DFT results

RPBE-D3(0) on r2SCAN+rVV10 geometries gives one NH3 molecule on free-standing monolayer h-BN with a triangular nine-atom hole (six B and three N) whose 9 rim atoms each carry one H (remark: r2SCAN+rVV10 missed its lab check on the few such cases measured; partly strain, at r2SCAN+rVV10's lattice constant; only a gas that has settled in a well meets a barrier) an energy relative to the free gas (at the transition state for passing through) of -0.24 eV.
r2SCAN+rVV10 predicts that a lone H2O molecule on substrate-free graphene with a C6 ring vacancy whose 6 perimeter carbon sites are occupied by oxygen (remark: r2SCAN+rVV10 missed its lab check on the few such cases measured; only a gas that has settled in a well meets a barrier) has an energy relative to the free gas (at the transition state for passing through) of -0.085 eV.